Calculated properties

Mn₂CoSn intermetallic in F4̄3m, +1% (111) biaxial strain by MS-PBEl → volume 15.0 Å³ per atom
CsAgC₂ (cesium silver carbide) in C2/m by mBEEF → volume 31.3 Å³ per atom
BaClBr in P4/nmm by DFT (PBEsol) → volume 33.9 Å³ per atom
CaTlInBr₄ (calcium thallium indium bromide) in Cm by HSE06 hybrid DFT → volume 37.4 Å³ per atom
RhAsTe in Pca21 by PET-MAD-S 1.6 (machine-learned potential) → volume 19.9 Å³ per atom
BaAlSn intermetallic in P6̄m2 by DFT (PBEsol) → volume 31.2 Å³ per atom
Ge2STe in R3m, at 2 GPa by rVV10 → volume 24.2 Å³ per atom
BAl2InN3P in Amm2 by DFT (PBEsol) → volume 12.2 Å³ per atom
YSbV₂O₈ in I4̄m2 by vdW-DF3-opt2 → volume 13.5 Å³ per atom
BaSrGa intermetallic in F4̄3m by rSCAN → volume 42.6 Å³ per atom
YPb intermetallic in Cmcm by DFT (PBEsol) → volume 28.1 Å³ per atom
ordered Cs₀.₅RbNa₁.₅P in R3̄m by r2SCANh → volume 36.1 Å³ per atom
Cs3TlCl4 in I4/mmm by PET-OMat-S+D3(BJ) (machine-learned potential) → volume 40.0 Å³ per atom
CdHg2Se2Te in Cmc21 by Stillinger-Weber (force field) → volume 29.8 Å³ per atom
La₂RuPtSi₆ (lanthanum ruthenium platinum silicide) in Amm2 by HSE06 hybrid DFT → volume 18.0 Å³ per atom
Ag₂CdSnSe₂Te₂ in Fmm2 by PET-OMAD-S (machine-learned potential) → volume 30.0 Å³ per atom